DFT results

DFT (PBEsol) predicts that a (100) slab of L12 NbZn₃ (Pm-3m) has a surface formation energy of 2.09 J m⁻².
DFT (r2SCAN) predicts that a (001) slab of tetragonal NiPdAl₂ (P4/mmm) (no spin) has a surface formation energy of 1.95 J m⁻².
DFT (r2SCAN) gives a (100) slab of tetragonal Ni₅Ir₄ (I4/mmm) a surface formation energy of 2.58 J m⁻².
DFT (r2SCAN) predicts that a (101) slab of tetragonal Pd₅InAs (P4/mmm) has a surface formation energy of 1.37 J m⁻².